Computed values

DFT (r2SCAN) predicts that WNb₁₄Ge in Cmmm, #65 has a free-carrier plasma frequency of 4.91 eV, a square root of the mean-square Fermi velocity of 4.03 ×10⁵ m/s, a resistivity–mean free path product (ρλ) of 8.89 ×10⁻¹⁶ Ω m², a lowest Drude plasma frequency of 4.02 eV, a highest plasma frequency ωp in any direction of 6.09 eV and a ρλ along the most favorable axis of 5.69 ×10⁻¹⁶ Ω m².